DFT results

Formula; Space group; System; Functional; Remark; Result
bare Ge(100) slab with p(2×2) dimer buckling; -; "C atom (bonded to H, 2 C and Co; one of 5 alike) of intact adsorbed CoCp(CO)2, coverage = 0.78/nm2"; r²SCAN ΔSCF on r²SCAN+rVV10 geometries; "not checked against measurements; less sure, as electrons probably drifted into a level that the hole pulls down"; "core-level C 1s binding-energy shift (relative to C bonded to H, 2 C and Co in gaseous CoCp(CO)2) -0.52 eV; final-state (screening) part of the C 1s shift (relative to C bonded to H, 2 C and Co in gaseous CoCp(CO)2) -1.99 eV"
reaction of InClI₂ with HI to form InI₃ and HCl in the gas phase; -; -; ωB97M-V//ωB97X-D3(BJ); -; "enthalpy of reaction at 298 K -26.8 kJ/mol; reaction Gibbs free energy (T = 100 °C, p = 1 bar) -21.4 kJ/mol; reaction Gibbs free energy (T = 200 °C, p = 1 bar) -19.8 kJ/mol; reaction Gibbs free energy (T = 300 °C, p = 1 bar) -18.2 kJ/mol; reaction Gibbs free energy (T = 400 °C, p = 1 bar) -16.5 kJ/mol"
baddeleyite-type HfO₂; -; In incorporated on the Hf sublattice next to interstitial H, N↑ − N↓ equivalent to 0 μB at q = 0 and 1 μB at q = -1; HISS; "one charge is never the lowest (negative U); from an extrapolated curve; such values missed their lab check"; "reorganisation energy λ for q = -1, starting at the q = 0 equilibrium geometry 1.05 eV; Huang–Rhys factor S for relaxation in charge state -1 from the geometry of charge state 0 28"
amorphous In2O3; -; "O atom (neighbours In at 2.08 Å (which has 5 O), In at 2.16 Å (5 O), In at 2.23 Å (5 O), In at 2.24 Å (4 O); 2.61 Å from the defect) at an O vacancy (charge 0; the missing O was bonded to 4 In; nearest metals In at 1.7 Å, In at 2.0 Å, In at 2.3 Å, In at 2.7 Å and In at 3.4 Å)"; r²SCAN ΔSCF; "not checked against measurements; a learned potential made the glass"; O 1s binding energy relative to the average for oxygen in the defect-free film 0.54 eV
gaseous Cr(CO)5(CNMe); -; name: pentacarbonyl(methyl isocyanide)chromium; ωB97M-V without VV10//ωB97X-D3(BJ); not checked against measurements; mean electronic polarisability at zero frequency 21.8 Å^3
bare wurtzite ZnO(101̄0) surface; -; "Al atom (in C4H10AlO; bonded to O and C, and to 2 O of the surface) of the adsorbed product of the step AlMe2(OiPr) → AlMe(OiPr)* + Me*, coverage = 0.75/nm2"; PBEsol ΔSCF on r²SCAN+rVV10 geometries; "not checked against measurements; the product may have lower forms"; Al 2p3/2 XPS chemical shift with respect to Al bound to O and 2 C in gas-phase dimethylaluminium isopropoxide -0.59 eV
transition state for formation of V(SiCl₃)Cl₃ and HCl from VCl₄ and SiHCl₃ by homogeneous vapor-phase silylation; -; on the S = 1/2 spin surface; ωB97X-D3(BJ); spin-contaminated; "modulus of the imaginary frequency ω‡ 653 cm-1; vanadium–hydrogen interatomic distance for the additional bond joining the reactants 1.95 Å; MBO(V–H) for the additional bond between reactants 1 and 2 0.16; net Hirshfeld charge on the first reactant moiety -0.06 e; N_α − N_β on the first reactant fragment 1.29"
Ti(C₆H₆)₂ coadsorbed with a pre-existing N(CH₃)₂ adlayer (3.9 per nm²) on Si-terminated C54-TiSi₂(111); -; lateral cell area: 1.82 nm²; RPBE//rev-vdW-DF2; "the same calculation in rev-vdW-DF2 missed its lab check on clean surfaces; it binds differently on the clean surface"; ΔE_ads relative to the clean surface (positive = weaker adsorption) 0.09 eV
GaAlSb2; P-4m2; Ag on Al's site, an ordered alloy; DD-RSH-CAM; -; "max. stable charge state q 0.00 e; lowest thermodynamically stable charge state -2 e"
non-crystalline Y₂O₃; -; one Ar atom, at the migration bottleneck of one glass model, centred 1.71 Å from the nearest atom before gas insertion, tightest contact 2.61 Å from guest Ar to host O; r²SCAN+rVV10; "not checked against measurements; a learned potential made the glass; bonds of the glass change; a lower path may be missing"; "activation energy for permeation, from the gas phase to the top of the easiest path through the glass 4.09 eV; E_TS − E_min for diffusion (TS: highest point of the easiest path through the glass, min: lowest-energy site) 2.80 eV; zero-point contribution to the permeation barrier 0.03 eV"
wurtzite AlN; -; S incorporated on the N sublattice next to the Al vacancy, charge +1, spin 3/2, about Cs symmetry, nucleus: N with 3 Al at 1.88 to 1.90 Å, with the most spin, mean of 3 alike; PBEsol on HSE06 geometries; the ground state is unsure; "a_iso(¹⁴N) 7.28 MHz; ¹⁴N dipolar HFCC A_dip (A∥ = A_iso + 2A_dip) 10.6 MHz; ¹⁴N NQCC 4.61 MHz; N↑ − N↓ in the atom's Voronoi cell 0.708 electrons"
amorphous In-Ga-Zn oxide (In:Ga:Zn = 2:1:2); -; "In atom (bonded to 6 O; 3.04 Å from the defect) at interstitial H (charge -1; as a hydroxyl; nearest metals Zn at 2.4 Å, In at 2.5 Å, Zn at 2.7 Å, In at 2.9 Å and In at 3.0 Å)"; r²SCAN; "such values missed their lab check, which had only other elements; a learned potential made the glass; it may ionize in a larger cell; metals trap two of the electrons, and in HSE06 such forms are almost never as stable as charge +1"; "¹¹⁵In quadrupolar coupling constant C_Q -187 MHz; asymmetry parameter η of the electric field gradient tensor 0.35"
reaction Ir(C2H4)2(Cp)* + O* → Ir(cyclo[CCHCHCHCH])(C2H4)2* + OH* on Ir(211) precovered with 7.7 O per nm²; -; lateral cell area: 1.82 nm²; RPBE//rev-vdW-DF2; the barrier may be too high, as the path starts above the reactants' lowest state; activation barrier from reactants adsorbed at infinite separation 1.37 eV
Al(111) (clean surface); -; ordered monolayer of the thiol C6HF5S (R-SH → RS* + ½ H2, R = pentafluorophenyl); BEEF-vdW on rev-vdW-DF2 geometries; this kind of calculation missed its lab check; coverage Γ of lowest E per molecule (tested at 2.9, 3.63 and 4.15) 2.90 molecules/nm²
gaseous GaMe3(SMe2); -; name: (dimethyl sulfide)trimethylgallium; ωB97M-V//ωB97X-D3(BJ); -; "S 3p character of the excess-electron orbital in the fragmented anion 77 %; C 2p character of the excess-electron orbital in the fragmented anion 16 %; H 1s character of the excess-electron orbital in the fragmented anion 4 %; root-mean-square radius of the orbital occupied by the excess electron in the dissociated anion 2.0 Å"
alpha-Al₂O₃; -; Ca incorporated on the Al sublattice next to La incorporated on the Al sublattice, charge 0, spin 1/2, about C1 symmetry, nucleus: Al with 6 O at 1.86 to 1.99 Å, 1.86 Å from the atom with the most spin; PBEsol on HSE06 geometries; -; N↑ − N↓ in the atom's Voronoi cell -0.003 electrons